* La/W co-doped tetragonal Hf0.5Zr0.5O2 (P42/nmc) with 6.25% La and 3.12% W on the cation sites, relaxed lattice parameters and positions (zero stress), one Zr15Hf14La2WO64 SQS, no configurational averaging: DFT-r2SCAN (remark: not checked against measurements) calculated band gap (counting any defect levels) 3.3 eV
* hydroxylated α-cristobalite SiO2(101) (single silanols, 4.9 OH/nm²), band of the symmetric B-O stretch of OH bonded to B (mixed with the Si-O stretch of O bonded to B and Si; motion of the slab's own bonds; one mode per cell) at the reacting site before the step B-O-H* + Hf(NMe2)4 → B-O-Hf(NMe2)3* + HNMe2 (earlier: BCl3 binds at O-H and loses Cl as HCl, then H2O replaces the grafted group's Cl with OH, releasing HCl (twice)), cell area 1.6 nm²: rev-vdW-DF2 (remark: not checked against measurements; less sure, as it couples to atoms that were held) infrared intensity I_⊥ (per cell, field perpendicular to the surface plane) 1.7 km/mol
* α-alumina, nearest-neighbor N_O–V_O pair, total spin moment of 0 μB in the +1 charge state and 1 μB in the 0 charge state: HISS (remark: such values missed their lab check) E_em for electron capture at q = +1 (vertical, if radiative) 3.03 eV, vertical absorption energy for exciting an electron from the defect at charge 0 to the conduction band 6.26 eV, photon energy of vertical emission on hole capture at charge 0, if radiative 3.19 eV, vertical excitation energy from the VBM to the defect level, initial charge state +1 6.42 eV
* tantalum diboride (TaB2) in P6/mmm, #191, F_i center, p(HF) = p(H2) = 1 bar, assuming no compound formation: r2SCAN+rVV10 on rescaled r2SCAN geometries (remark: not checked against measurements; the real crystal is probably full of vacancies, unlike this ideal one) log10 of the fluorine solubility (atoms per host atom) at 100 °C -85.4, log10 of the fluorine solubility (atoms per host atom) at 400 °C -49.5, log10 of the fluorine solubility (atoms per host atom) at 800 °C -32.8
* rutile SnO2 in P42/mnm, Al on Sn's site next to N on O's site, charge -1, spin 1/2, about C2v symmetry, nucleus: O with 3 Sn at 2.06 to 2.08 Å, 2.99 Å from the atom with the most spin, mean of 4 alike: DD-PBE0 on HSE06 geometries isotropic hyperfine parameter a for ¹⁷O -2.24 MHz, anisotropic part b of the ¹⁷O hyperfine interaction (A∥ = a_iso + 2b) -1.96 MHz, quadrupolar coupling constant χ of oxygen-17 6.50 MHz, spin density integrated over the atom's Voronoi cell 0.010 electrons
* wurtzite GaN with 8.33% Ca and 8.33% Ti on the cation sublattice, (0001) film, 0% epitaxial strain, one Ga40Ca4Ti4N48 SQS supercell: r2SCAN+rVV10 (remark: not checked against measurements) c-axis longitudinal speed of sound under open-circuit conditions 7.55 km/s
* non-crystalline In-Ga oxide of metal composition In:Ga = 1:5, In atom (neighbours O at 2.06, 2.08, 2.18, 2.18 and 2.23 Å; nearest metal Ga at 3.12 Å; 1.93 Å from the defect) at an O vacancy (charge +2; the missing O was bonded to 1 In and 2 Ga; nearest metals In at 1.9 Å, Ga at 2.0 Å, Ga at 2.6 Å, Ga at 2.7 Å and In at 3.3 Å): LAK ΔSCF on r2SCAN geometries (remark: not checked against measurements; a learned potential made the glass; includes a lasting rearrangement of the glass; without the cell's charged background, about 0.2 eV higher per unit of positive charge) In 3d BE shift vs. mean In BE of the defect-free film 0.30 eV
* amorphous In-Ga-Zn-O (In:Ga:Zn = 4:1:1), O atom (bonded to 1 In, 1 Ga and 2 Zn at 1.90 to 2.14 Å), pristine, quenched model 7: LAK on r2SCAN geometries (remark: such values missed their lab check; a learned potential made the glass) C_Q(¹⁷O) 2.74 MHz
* amorphous In-Ga-Zn-O (In:Ga:Zn = 2:3:1), random O atom, non-defective: r2SCAN with a full core hole (remark: such values missed their lab check; a learned potential made the glass) spectral centroid E_c of the O K-edge absorption over 528–548 eV at 1 eV broadening, calibrated using the measured ZnO peak and averaged over the 3 sites with 2 Ga + 2 Zn coordination 538.88 eV, E_centroid (O K-edge XAS, 528–548 eV, 1 eV broadening, calibrated to expt. ZnO peak, avg. of the 4 sites bonded to 3 Ga) 538.81 eV, spectral centroid E_c of the O K-edge absorption over 528–548 eV at 1 eV broadening, calibrated using the measured ZnO peak and averaged over the 9 sites with 2 In + 1 Ga coordination 538.51 eV, spectral centroid E_c of the O K-edge absorption over 528–548 eV at 1 eV broadening, calibrated using the measured ZnO peak and averaged over the 3 sites with 2 In + 2 Ga coordination 538.63 eV, E_centroid (O K-edge XAS, 528–548 eV, 1 eV broadening, calibrated to expt. ZnO peak, avg. of the 6 sites bonded to 2 In + 1 Ga + 1 Zn) 538.42 eV, spectral centroid E_c of the O K-edge absorption over 528–548 eV at 1 eV broadening, calibrated using the measured ZnO peak and averaged over the 13 sites with 1 In + 2 Ga coordination 538.59 eV
* β-gallium oxide in C2/m, #12, Ag_Ga center, charge -1, spin 1/2, on the Ga site with 6 O at a mean 2.00 Å, about C1 symmetry, nucleus: Ga with 6 O at 1.95 to 2.10 Å, 3.14 Å from the atom with the most spin: DFT-HSE06 (remark: the isotropic part lacks core polarization) ⁶⁹Ga principal hyperfine coupling constant (smallest in magnitude) -19.7 MHz, middle principal value of A(⁶⁹Ga) by magnitude -19.7 MHz, principal value of A(⁶⁹Ga) with the greatest magnitude -20.3 MHz
* amorphous In-Ga-Zn-O (In:Ga:Zn = 3:2:1), hydroxyl's O at interstitial H (charge -1; with two electrons trapped on metals): HSE06 on r2SCAN geometries (remark: such values missed their lab check; a learned potential made the glass; most sites may ionize in a larger cell; some sites aren't minima in HSE06; some sites include a lasting rearrangement of the glass; most sites are probably less stable than at charge +1) unsigned ¹⁷O QCC (C_Q), avg. of 32 sites 5.54 MHz, minimum magnitude of the ¹⁷O quadrupolar coupling constant C_Q over 32 sites 3.30 MHz, 32-site maximum of the magnitude of C_Q = eQV_zz/h for O-17 7.15 MHz, site-to-site variation in the absolute ¹⁷O quadrupole coupling constant C_Q (1σ, 32 sites) 0.99 MHz, mean absolute nuclear quadrupole coupling constant C_Q of oxygen-17 across the 9 sites bonded to 2 indium and 1 gallium neighbours 5.34 MHz, mean absolute nuclear quadrupole coupling constant C_Q of oxygen-17 across the 3 sites bonded to 2 indium and 1 zinc neighbours 5.65 MHz
* indium antimonide-I, Pd_i center: r2SCAN+rVV10 palladium Bader net charge at a total defect charge of 0 -0.43 e
* B4 zinc oxide, nearest-neighbor Ga_Zn–N_O pair, charge +1, spin 1/2, about Cs symmetry, nucleus: Zn with 3 O at 1.93 to 1.94 Å and 1 N at 2.15 Å, 2.15 Å from the atom with the most spin: DFT-HSE06 (remark: the isotropic part lacks core polarization) ⁶⁷Zn principal hyperfine coupling constant (smallest in magnitude) -8.20 MHz, ⁶⁷Zn principal hyperfine coupling constant (intermediate in magnitude) -34.0 MHz, ⁶⁷Zn A-tensor principal value (largest by magnitude) -35.8 MHz
* monoclinic zirconia, Zr_i center, total spin moment of 1 μB in the +1 charge state and 0 μB in the 0 charge state: DFT-HSE06 (remark: the host also self-traps holes; such energies were too low in their lab check) photon energy of vertical emission on hole capture at charge 0, if radiative 3.93 eV, vertical excitation energy from the VBM to the defect level, initial charge state +1 5.13 eV
* splitting of Ge(OH)3-SiH3 (model cluster for SiGe) at its Ge–Si bond by the HF2⁻ anion together with the NH4⁺ cation in aqueous medium, associative reaction path, 1 M etchant as a preformed complex, 3 added explicit waters: LC-ωPBE-D3(BJ)/SMD//B3LYP-D4 (remark: this method missed its lab check; the change with temperature is unreliable; ωB97M-V's barriers for Ge and SiGe are far above those from measured etch rates) log₁₀(k_TST/s⁻¹) per bond (80 °C, [preassociated etchant] = 1 M) -14.8
* bare CoSi2(111), ending in a Si-Co-Si trilayer, ordered monolayer of the carboxylic acid C19H38O2 (R-COOH → RCOO* + ½ H2, R = octadecyl), packing density 3.28 molecules/nm², 2 per supercell: BEEF-vdW on rev-vdW-DF2 geometries (remark: this kind of calculation missed its lab check; such changes were mostly too negative) WF shift vs. uncoated substrate -2.20 eV
* amorphous In-Ga-Zn oxide (In:Ga:Zn = 5:1:6), Zn atom (bonded to 4 O; 3.17 Å from the defect) at an O vacancy (charge +2; the missing O was bonded to 2 In and 2 Zn; nearest metals Zn at 2.1 Å, In at 2.2 Å, In at 2.3 Å, Zn at 2.4 Å and Zn at 3.2 Å): HSE06 on r2SCAN geometries (remark: such values missed their lab check; a learned potential made the glass; the sign means little, as η is near 1) ⁶⁷Zn quadrupole coupling C_Q (eQV_zz/h) -28.4 MHz
* clean Ge(100)-p(2×2) with buckled dimers, O atom (in CH3O; bonded to C, and to Ge of the surface) of the adsorbed product of the step MeOH → OMe* + H* (MeOH dissociates at a bond to H), θ = 0.78 nm⁻²: r2SCAN ΔSCF on r2SCAN+rVV10 geometries (remark: not checked against measurements; the product may have lower forms) ΔBE(O 1s) vs. O bonded to H and C in MeOH(g) -3.31 eV, initial-state part of the O 1s shift (relative to O bonded to H and C in gaseous MeOH) 0.23 eV, final-state (screening) part of the O 1s shift (relative to O bonded to H and C in gaseous MeOH) -3.54 eV
* ordered Ga0.875Al0.125As in F-43m, #216, P_Ga center, atomically ordered alloy, substitution at the 4a Wyckoff site, 4 neighbouring As atoms, average site–As distance 2.46 Å: r2SCAN with HSE06 band edges (remark: such peaks were too low in GaN) E_em (radiative e⁻ capture, initial charge +2) 0.70 eV
* the reaction SiH2I2* → SiH2I* + I* on Si-terminated Mo3Si(110) precovered with 17.0 O per nm², 1.35 nm² cell: RPBE//rev-vdW-DF2 (remark: the layer has a lower arrangement that the search missed; the surface itself rearranges; counts from the reactant's rearranged layer; the top may be too high, as its layer is in a higher form than the reactant's; the search may have missed a lower arrangement of the layer; may include a further rebuilding of the surface; only an estimate, as no saddle converged; it binds differently on the clean surface) TS energy shift, covered minus clean surface, gas-referenced 1.85 eV
* anatase (titanium dioxide), nearest-neighbor Al_Ti–Y_Ti pair, charge 0, atom: O with 1 O at 1.50 Å, 1 Al at 1.90 Å, 1 Ti at 2.13 Å and 1 Y at 2.28 Å, 1.9 Å from the defect: r2SCAN ΔSCF (remark: such values missed their lab check) ΔE_B(O 1s) relative to the perfect crystal 2.78 eV, O 1s initial-state CLS vs. defect-free bulk 2.22 eV, screening contribution to the O 1s binding-energy shift with respect to the pristine crystal 0.56 eV
* Zn on Hf's site near the interface of amorphous HfO2 on amorphous In3GaZn2O8, 2.0 Å into the amorphous HfO2 from interface 1, at a site bonded to 8 O: DFT-HSE06 (remark: one site in one model; a metastable level; includes a wider rearrangement of the stack; involves a charge at which the stack's own anions bond to each other; not converged with the cell's size; this method missed its lab check) E_t − E_v (0/-1), a-In3GaZn2O8 1.77 eV, conduction band minimum of amorphous In3GaZn2O8 minus the (0/-1) charge transition level 0.50 eV, E_t − E_v (0/-1), a-HfO2 2.20 eV, conduction band minimum of amorphous HfO2 minus the (0/-1) charge transition level 3.35 eV
* aqueous conversion of [Hg(C2H3O2)2(H2O)2] (distorted seesaw, singlet, ligand bound by 2 carboxyl O) to [Hg(C2H3O2)2(H2O)] (T-shaped, singlet, ligand bound by 2 carboxyl O), balanced by liquid water; ligand, in any protonation state: acetate: r2SCAN-D4/SMD//B3LYP-D4 with no outer waters (remark: not checked against measurements) standard Gibbs free energy change at 25 °C -6.3 kJ/mol
* aluminum (Al) in Fm-3m, #225, solute In on the (111) surface, vicinal (332) face without reconstruction, 13.1 Å terraces separated by close-packed B ledges (triangular microfacets), one ledge-attached In adatom per 8.5 Å of ledge: DFT-PBEsol height h above the ideal (unrelaxed) step edge 0.20 Å, in-plane offset Δx from the unrelaxed step edge in the step-down direction 2.36 Å, d_min(In-Al) 2.91 Å
* interstitial hydrogen in amorphous tin zinc oxide (Sn:Zn = 1:1), 155-atom cell, configuration 1: HISS + transition-state theory with r2SCAN prefactors (remark: a learned potential made the glass; the activation energy is too high, to judge by measurements on In-Ga-Zn oxides) log10 diffusion coefficient (cm²/s) of the defect with charge +1 at T = 100 °C -21.2, log10 diffusion coefficient (cm²/s) of the defect with charge +1 at T = 200 °C -17.0, log10 diffusion coefficient (cm²/s) of the defect with charge +1 at T = 300 °C -14.1, log10 diffusion coefficient (cm²/s) of the defect with charge +1 at T = 400 °C -12.1
* titanium disilicide (TiSi2) in Cmcm, #63, vacancy-mediated Sc diffusion, Ti-site substitution plus Ti vacancy, a < c < b cell convention: DFT-r2SCAN Bader charge on Sc in the most stable configuration 1.37 e, local magnetic moment on Sc in the most stable configuration 0 Bohr magnetons, ground-state relaxation volume 1.1 Å3, nearest scandium-silicon separation in the lowest-energy state 2.62 Å, nearest scandium-titanium separation in the lowest-energy state 3.30 Å
* the aqueous cleavage of the Si-O bond of Si(OH)3-OPO(OH)2 (a cluster model of phosphosilicate glass) by H2F3⁻, 3 further explicit waters, etchant at 1 mol/L, associative path: r2SCAN-D4/SMD//B3LYP-D4 (remark: this method missed its lab check) Gibbs free energy of the reactant complex relative to the separated reactants at 25 °C -43.2 kJ/mol, free energy of activation from the separated reactants to the first transition state at 25 °C (Si–F bond formation with 4 hydrogen transfers) -6.4 kJ/mol, free-energy difference at 25 °C (first intermediate, an adduct, minus separated reactants) -38.3 kJ/mol, TS2 free energy vs. free reactants (2 H transfers, 25 °C) -14.6 kJ/mol, relative Gibbs energy of the adduct INT2 (25 °C, separated reactants as zero) -40.8 kJ/mol, relative Gibbs energy of TS3 (Si-O scission and H transfer, 25 °C, separated reactants = 0) -28.1 kJ/mol
* Ti2CN in I41/amd, #141, vacancy-mediated Re diffusion, alloy with ordered site occupancy, diffusing atom at a Ti lattice site, forming a pair with a missing Ti atom: RPBE on r2SCAN geometries (remark: not checked against measurements; activation energies built on it missed their lab check) activation energy for migration in the [100] direction 4.16 eV, E_m (3D), upper bound 4.63 eV, highest saddle-point energy for solute jumps, relative to the most stable solute–vacancy pair 4.16 eV
* non-crystalline In-Zn oxide of metal composition In:Zn = 1:1, Zn atom (bonded to 3 O; to 4 O without the defect; 2.40 Å from the defect) at an O vacancy holding one H (charge +1; as H on metal; the missing O was bonded to 1 In and 2 Zn; nearest metals Zn at 1.8 Å, In at 2.1 Å, Zn at 2.4 Å, Zn at 3.4 Å and Zn at 3.5 Å): HSE06 on r2SCAN geometries (remark: such values missed their lab check; a learned potential made the glass; the structure isn't a minimum in HSE06) ⁶⁷Zn quadrupole coupling C_Q (eQV_zz/h) 47.6 MHz
* non-crystalline In-Ga oxide of metal composition In:Ga = 3:1, In atom (bonded to 5 O at 2.02 to 2.27 Å), pristine, quenched model 6: r2SCAN with semicore states (remark: such values missed their lab check, which had only other elements; a learned potential made the glass) ¹¹⁵In nuclear quadrupole coupling constant (C_Q) -300 MHz
* a-HfF4, reaction HfH4* → Hf vacancy + HfH4(g) at a top Hf atom (originally bonded to 6 F), 1.39 nm² surface cell: HSE06-D3(BJ)//r2SCAN+rVV10 (remark: not checked against measurements; includes a rearrangement of the surface; one site of one small amorphous model) etch product desorption energy 4.22 eV
* non-crystalline In-Ga oxide of metal composition In:Ga = 1:1, 36 Ga atoms, pristine, quenched model 5: LAK on r2SCAN geometries (remark: such values missed their lab check; a learned potential made the glass) average magnitude of the ⁷¹Ga quadrupole coupling constant C_Q over all Ga atoms 16.3 MHz, mean abs(C_Q) of ⁷¹Ga (23 sites, Ga–O CN = 4) 17.4 MHz, mean abs(C_Q) of ⁷¹Ga (11 sites, Ga–O CN = 5) 14.6 MHz